Crystal  Functional  Remark  Log10 of the forward rate constant in s⁻¹ (200 °C)  Log10 of the forward rate constant in s⁻¹ (300 °C)  Log10 of the forward rate constant in s⁻¹ (400 °C)  Log10 of the backward rate constant in s⁻¹ (300 °C, per site at unit coverages)
the reaction AlFI* → AlF* + I* on Al-terminated D023-ZrAl3(110)  harmonic transition-state theory on r2SCAN+rVV10//rev-vdW-DF2  the same calculation in rev-vdW-DF2 missed its lab check on barriers  11.1  11.4  11.6  11.0